[r²SCAN+D3(BJ)] Zr2Sn2S5Se2Te (space group #156), m/n superlattice, m = 2, n = 2: mass per unit volume = 4.839 g/cc, mean nearest-neighbour distance = 2.625 Å, lattice parameter a = 3.745 Å, unit-cell edge length c = 24.46 Å, average distance from Sn to its 6 nearest neighbors = 2.667 Å, average distance from Zr to its 6 nearest neighbors = 2.630 Å
[r2SCAN meta-GGA] CdPbAsP (space group #24), m/n superlattice, m = 1, n = 1: mass per unit volume = 6.200 g/cc, mean nearest-neighbour distance = 2.615 Å, lattice parameter a = 6.072 Å, b = 6.148 Å, unit-cell edge length c = 12.21 Å, average distance from P to its 4 nearest neighbors = 2.610 Å
[r2SCAN meta-GGA] yttrium platinum germanide YPt2Ge (space group #194): mass per unit volume = 12.29 g/cc, mean nearest-neighbour distance = 2.697 Å, lattice parameter a = 4.342 Å, unit-cell edge length c = 9.126 Å, average distance from Ge to its 6 nearest neighbors = 2.618 Å
[r2SCAN meta-GGA] VMnCr (space group Cmmm), 1 + 1 superlattice: mass per unit volume = 7.569 g/cc, mean nearest-neighbour distance = 2.444 Å, lattice parameter a = 4.022 Å, b = 8.564 Å, unit-cell edge length c = 4.023 Å, average distance from Cr to its 8 nearest neighbors = 2.459 Å
[r2SCAN meta-GGA] La2Y2PTeSe2 (space group P2/m), 2 + 2 superlattice: mass per unit volume = 5.861 g/cc, mean nearest-neighbour distance = 2.932 Å, lattice parameter a = 7.296 Å, b = 4.220 Å, unit-cell edge length c = 14.41 Å, cell angle beta (conventional cell) = 99.55 °
[r2SCAN meta-GGA] LaCuAuGaGe (space group #44), m/n superlattice, m = 1, n = 1: mass per unit volume = 9.186 g/cc, mean nearest-neighbour distance = 2.681 Å, lattice parameter a = 4.339 Å, b = 4.341 Å, unit-cell edge length c = 10.40 Å, average distance from Ge to its 5 nearest neighbors = 2.553 Å
[r2SCAN meta-GGA] TiRh4ZnCdAl (space group #99), m/n superlattice, m = 2, n = 2: mass per unit volume = 9.626 g/cc, mean nearest-neighbour distance = 2.631 Å, lattice parameter a = 4.304 Å, unit-cell edge length c = 12.37 Å, average distance from Zn to its 8 nearest neighbors = 2.612 Å, average distance from Cd to its 8 nearest neighbors = 2.690 Å
[r2SCAN meta-GGA] Hf4ZrTiN2 (space group Cmmm), 1 + 1 superlattice: mass per unit volume = 10.72 g/cc, mean nearest-neighbour distance = 2.205 Å, lattice parameter a = 4.756 Å, b = 9.081 Å, unit-cell edge length c = 6.318 Å, average distance from Zr to its 2 nearest neighbors = 2.378 Å
[DFT (PBEsol)] Mn2Co2SiGe (space group #164), m/n superlattice, m = 2, n = 2: mass per unit volume = 8.040 g/cc, mean nearest-neighbour distance = 2.350 Å, lattice parameter a = 3.969 Å, unit-cell edge length c = 9.943 Å, average distance from Ge to its 11 nearest neighbors = 2.519 Å, average distance from Si to its 11 nearest neighbors = 2.480 Å
[r2SCAN meta-GGA] strontium calcium niobium oxide SrCaNb2O6 (space group #123), m/n superlattice, m = 2, n = 2: mass per unit volume = 5.243 g/cc, mean nearest-neighbour distance = 2.169 Å, lattice parameter a = 4.018 Å, unit-cell edge length c = 16.07 Å, average distance from Sr to its 12 nearest neighbors = 2.854 Å, average distance from Ca to its 12 nearest neighbors = 2.828 Å
[r2SCAN meta-GGA] Mo2SiGe3 (space group #38): mass per unit volume = 8.291 g/cc, mean nearest-neighbour distance = 2.636 Å, lattice parameter a = 4.654 Å, b = 4.654 Å, unit-cell edge length c = 8.097 Å, average distance from Mo to its 10 nearest neighbors = 2.685 Å
[r2SCAN meta-GGA] Y6ZnCdN2 (space group P4/mmm), 1 + 1 superlattice: mass per unit volume = 5.658 g/cc, mean nearest-neighbour distance = 2.570 Å, lattice parameter a = 5.035 Å, unit-cell edge length c = 8.557 Å, average distance from Zn to its 8 nearest neighbors = 3.144 Å, average distance from Cd to its 8 nearest neighbors = 3.144 Å
[r2SCAN meta-GGA] cobalt aluminum gallium germanide Co2AlGaGe2 (space group #14), m/n superlattice, m = 2, n = 2: mass per unit volume = 6.983 g/cc, mean nearest-neighbour distance = 2.375 Å, lattice parameter a = 7.907 Å, b = 5.583 Å, unit-cell edge length c = 7.754 Å, cell angle beta (conventional cell) = 90.01 °
[HSE06 hybrid DFT] Sr6SeTeS4 (space group #5): mass per unit volume = 4.009 g/cc, mean nearest-neighbour distance = 3.016 Å, lattice parameter a = 7.592 Å, b = 13.15 Å, unit-cell edge length c = 7.571 Å, cell angle beta (conventional cell) = 109.4 °
[r2SCAN meta-GGA] Mg-Au-Al-Ga compound Mg2Au4AlGa (space group #164), m/n superlattice, m = 1, n = 1: mass per unit volume = 10.80 g/cc, mean nearest-neighbour distance = 2.698 Å, lattice parameter a = 4.371 Å, unit-cell edge length c = 8.669 Å, average distance from Ga to its 6 nearest neighbors = 2.646 Å, average distance from Al to its 6 nearest neighbors = 2.632 Å
[r2SCAN meta-GGA] CuInSeS (space group #24), m/n superlattice, m = 1, n = 1: mass per unit volume = 5.262 g/cc, mean nearest-neighbour distance = 2.386 Å, lattice parameter a = 5.653 Å, b = 5.662 Å, unit-cell edge length c = 11.41 Å, average distance from Se to its 4 nearest neighbors = 2.524 Å